First-principles data

crystal, symmetry, system, theory, remark, result
cyclo-[C(CH(CH3)2)CHCHC(CH3)(O)CHCH] on Ru(10-15), -, -, rev-vdW-DF2, -, nearest-neighbour C_ads–Ru_surf distance 2.13 Å; nearest-neighbour O_ads–Ru_surf distance 2.04 Å; longest C-C bond length in the adsorbate 1.54 Å; carbon–oxygen bond length in the adsorbate 1.44 Å
Al(111) (clean surface), -, "F atom (in F5W; bonded to W, and to Al of the surface; one of 2 alike) of reacted WF6 (split into F5W (on Al) and F (on Al)), coverage 0.91 per nm²", r2SCAN on r2SCAN+rVV10 geometries, other products may be lower, "ground-state Bader charge of F -0.86 e; final-state Bader charge of F, including the core-hole charge -0.11 e; increase in the adsorbate's Bader electron population with the core hole (an overestimate of the charge transfer) 0.56; max–min spread in initial-state F 1s chemical shifts among like atoms 0.13 eV"
clean Si(001)-(2×1) surface, -, "band of the antisymmetric Si-Cl stretch of Cl bonded to Si (one mode per cell) at the reacting site after the step SiCl2(g) → SiCl2* (at the two atoms of one dimer (bare Si and bare Si)), 2.4 nm² cell", rev-vdW-DF2, not checked against measurements; the product may have lower forms, infrared intensity per cell for polarization perpendicular to the surface 0.0 km/mol
SnSe2 bilayer with antiparallel layers shifting laterally from AbC AcB to AbC BaC stacking order, -, "at +4% biaxial strain, sites lettered from the bottom, anions in capitals", optB86b-vdW, not checked against measurements; sensitive to the choice of valence shells, "EDW (shear wall, FK model) 0.820 eV/nm; EDW (tensile wall, FK model) 1.292 eV/nm; FK-model width of a tensile domain boundary 3.66 nm"
OH-terminated amorphous SiO2 (4.1 OH nm⁻²), -, "Al atom (bonded to 3 C, and to O of the surface) of intact adsorbed AlEt3, coverage 0.69 per nm²", r2SCAN+rVV10, "one small patch, and a learned potential made the glass; the surface is metastable, as it has a lower form; at best metastable, as a reacted form is lower", shortest Al-C bond distance 1.98 Å; longest Al–C bond length 1.99 Å; Al–O(surf) bond length 2.01 Å; z coordinate relative to the highest non-hydrogen atom of the slab without adsorbate 0.6 Å
Si-substituted rutile TiO2 (4 Si_Ti per 8-f.u. cell), -, "one quasi-random cell, stress-free, space group Cm, the ideal rutile cell's axes a ≤ b, single domain at 0 K and fixed strain", DFT-LDA, "the same calculation in r2SCAN+rVV10 missed its lab check; the cell is polar, so this may be a frozen ferroelectric's response; undoped rutile TiO2 comes out much too soft", mean static dielectric constant ε0 31.7; static dielectric constant along a 32.0; static dielectric tensor component εbb 32.0; static dielectric constant along c 31.0
monoclinic (P21/c) Hf0.5Zr0.5O2 with Cd on 3.12% of the cation sites and compensating vacancies on 1.56% of the O sites, -, "stress-free, one quasi-random Zr16Hf15CdO63 cell", r2SCAN+rVV10, -, effective CN of O 3.4; mean bond length around O 2.134 Å
"SiH(NMe2)3 adsorbed on bare Ge(100), with buckled dimers (p(2×2))", -, "coverage 0.78 per nm², intact", r2SCAN+rVV10, -, "shortest interfacial N-Ge bond, adsorbate N to substrate Ge 2.19 Å; largest Δr(Si–N) upon adsorption 0.098 Å; largest Δr(C–N) upon adsorption 0.046 Å; largest Δr(Si–H) upon adsorption -0.024 Å"
bare W(110) slab, -, "reaction AlMe2(OiPr) → AlC4H10O* + CH3* (AlMe2(OiPr) = isopropoxodimethylaluminium) at a full inhibitor layer of (dimethylamino)trimethylsilane (bound by SiMe3(NMe2) → SiC5H14N* + ½ H2; 2.0 per nm²), 1.48 nm² cell, gas at 10 Pa", transition-state theory on r2SCAN+rVV10, "not checked against measurements; from a constrained structure, not a true saddle; the top may be a constrained point on the way into the layer; with estimated vibrations", "log10(ν / s⁻¹) of the reaction out of the adsorbed state at 250 °C 12.1; log k (base 10, k in s⁻¹) for the surface reaction from the adsorbed state at 250 °C 3.1"
gas-phase ligand exchange Si(CH3)3(N(CH3)2) + AlCl3 → SiCl(CH3)3 + Al(N(CH3)2)Cl2, -, -, ωB97X-D3(BJ), -, entropy of reaction at 298 K and 1 bar -3.8 J/(mol K); zero-point energy correction to the reaction enthalpy 1.2 kJ mol⁻¹
CH3C(C)CH3_ads → CH3C(C)CH2_ads + H_ads on silicon-terminated Mo5Si3(110), -, -, rev-vdW-DF2, -, TS C···H distance (bond cleavage) 1.68 Å; TS imaginary mode frequency with a frozen slab (absolute value) 828 cm^-1; total net Bader charge of the adsorbed species in the TS geometry -1.44 e; change in forward activation energy on including zero-point energy -0.19 eV
In2O3 (Ia-3) doped with niobium to 9.5×10²⁰ cm⁻³ (3.12% of the indium sites), -, "periodic array of neutral dopants, site beside 6 O, at the undoped r2SCAN lattice, site symmetry 2, no spin-orbit coupling", r2SCAN meta-GGA, "not checked against measurements; another form is close in energy, and other methods may prefer it", "rms electron–defect scattering matrix element of the dopant multiplied by supercell volume Ω, for q = 0.62 Å⁻¹ at 1.21 eV from the conduction band edge 37 eV Å³"
"Al substituting for Ga, with H added, near the a-HfO2/a-InGa3Zn2O8 interface", -, 1.1 Å into the amorphous InGa3Zn2O8 from interface 1, r2SCAN meta-GGA, one site in one model; not checked against measurements, "binding energy relative to interstitial H 4.9 Å into amorphous InGa3Zn2O8, bound positive, Fermi level at the amorphous InGa3Zn2O8 valence band edge 0.06 eV; binding energy (positive if bound) relative to interstitial H 4.9 Å into the amorphous InGa3Zn2O8, Fermi level at mid-gap of amorphous InGa3Zn2O8 0.06 eV; Eb (positive if bound) vs. interstitial H 4.9 Å into amorphous InGa3Zn2O8, EF at the conduction band minimum of amorphous InGa3Zn2O8 0.06 eV"
beta-gallium sesquioxide, "C2/m, No. 12", "C interstitial defect, net spin 0 μB at charge +2 and 1 μB at charge +1", r2SCAN meta-GGA, "one charge is never the lowest (negative U); from an extrapolated curve; such barriers missed their lab check, and real ones can be far lower", "height of the crossing point above the initial-state minimum in the configuration coordinate diagram, electron capture at q = +2 0.22 eV; Marcus activation energy for electron capture by the defect in charge state +2 0.23 eV"
bare Mo(110) slab, -, "bis(ethylbenzene)molybdenum adsorbed on a full inhibitor layer of acetic acid (bound by AcOH → C2H3O* + O* + ½ H2; 3.9 per nm²), less one molecule per cell,, 1.54 nm² cell", transition-state theory on r2SCAN+rVV10, "not checked against measurements; the adsorbed precursor is ionized, so this holds only at about one per cell; with estimated vibrations", kB T² d ln k_des/dT for molecular desorption at 250 °C 1.56 eV; log10 of the frequency factor for molecular desorption in s⁻¹ at 250 °C 18.4; log10(k_des/s⁻¹) for molecular desorption at 150 °C -0.2; log10(k_des/s⁻¹) for molecular desorption at 250 °C 3.4; log10(k_des/s⁻¹) for molecular desorption at 350 °C 5.8
Al5Mo, "R-3c, No. 167", vacant Mo site, RPBE, the same calculation in r2SCAN missed its lab check on diffusion in compounds, effective E_f of the defect in stoichiometric material at 300 °C 1.00 eV
2H-phase WS2 (P63/mmc) with 3.12% Ta-for-W substitution (dopant concentration 5.7×10²⁰ cm⁻³), -, "bulk layered crystal, periodic array of neutral dopants, at the undoped r2SCAN+rVV10 lattice, no spin-orbit coupling", r2SCAN on r2SCAN+rVV10 geometries, not checked against measurements, valence band maximum relative to the Fermi level in the undoped crystal with the same hole density and a uniform neutralising background 0.356 eV
"amorphous multicomponent oxide with In, Ga and Zn cations in a mole ratio of 4:1:1", -, "O atom (bonded to 2 In, 1 Ga and 1 Zn; 2.78 Å from the defect) at an O vacancy holding one H (charge -1; as H on metal; the missing O was bonded to 2 In and 2 Ga; nearest metals Ga at 1.8 Å, Ga at 2.2 Å, In at 2.3 Å, In at 2.3 Å and Ga at 3.4 Å)", r2SCAN meta-GGA, "not checked against measurements; a learned potential made the glass; the structure isn't a minimum in HSE06; it may ionize in a larger cell; metals trap two of the electrons, and in HSE06 such forms are almost never as stable as charge +1; without the cell's charged background, about 0.2 eV higher per unit of positive charge; with the core hole its sign may differ", initial-state O 1s binding energy relative to the average for oxygen in the defect-free film 0.21 eV; initial-state O 1s core-level binding energy shift relative to the same atom in the defect-free structure 0.04 eV
zinc-blende SiGe, F-43m, "interstitial O, an ordered alloy, charge 0, Cs symmetry, atom: the defect's O, with 1 Si and 1 Ge as neighbours", r2SCAN meta-GGA, -, Einstein frequency along the stiffest axis (all other atoms fixed) 923 cm^-1; Einstein wavenumber along the intermediate principal axis (all other atoms fixed) 297 cm^-1; single-atom vibrational frequency in the softest direction with all other atoms frozen 125 cm^-1
H interstitial in an electrode/dielectric/electrode stack of (001)-oriented monoclinic HfO2 between TaN(001), -, "3.3 Å inside the electrode from interface 1, 7.5×10¹³ per cm²", DFT (PBEsol), one site in one model; includes a wider rearrangement of the stack; not checked against measurements, "defect formation energy at the electrode Fermi level, referenced to H2 molecules 0.76 eV"
CH3CH2CH2C adsorbed on the Si-terminated Mo3Si(110) surface, -, -, rev-vdW-DF2, -, sum of net atomic Bader charges over the adsorbate -1.12 e; work function change upon adsorption at one adsorbate per 1.35 nm² -0.18 eV; harmonic ν_max of the adsorbate 2999 cm^-1
the reaction SiH2N(CH3)2* → N(CH3)2* + SiH2* on Si-terminated tetragonal WSi2(112), -, -, optB88-vdW//rev-vdW-DF2, the same calculation in rev-vdW-DF2 missed its lab check, activation energy from the adsorbed reactant 0.40 eV
an extra Mo atom in hydrogenated amorphous carbon (a-C:H) with 36% H, -, mean over cells' lowest sites, HSE06 on r2SCAN geometries, not checked against measurements; the glass is a bond-switching model; an electronic state is unsure, transition level ε(0/+1) measured from the VBM 0.68 eV
unsupported ultrathin film of rutile-phase TiO2 (P42/mnm) consisting of 6 cation planes parallel to (110), -, "2×1 cell, bare", r2SCAN+rVV10, not checked against measurements; the k-mesh can miss a band edge, ionization energy averaged over both surfaces 7.62 eV; mean electron affinity of the two faces 5.26 eV; theoretical band gap (counting any surface states) 2.36 eV